Calculated properties

| Formula | Space group | System | Method | Remark | Formation energy [eV] |
|---|---|---|---|---|---|
| La2PbI2 | P-3m1 | neutral iodine vacancy (V_I), 35-atom supercell, elemental reference states | rev-vdW-DF2 | doubtful: it includes the strain energy of another functional's geometry | 3.41 |
| ordered In0.25Ga0.75As0.75Sb0.25 | Pm | neutral antisite antimony on the arsenic sublattice (Sb_As) (next to 3 Ga and 1 In), 32-atom supercell, elemental reference states | PET-OMAD-S (machine-learned potential) | - | 0.28 |
| TaP | I41md | neutral N interstitial, 36-atom cell, P-rich | rev-vdW-DF2 | doubtful: it includes the strain energy of another functional's geometry | 1.32 |
| Ba3TiFe2O9 | P-3m1 | neutral Fe vacancy, 30-atom cell, from the pure elements | HSE06 | doubtful: it includes the strain energy of another functional's geometry | 8.40 |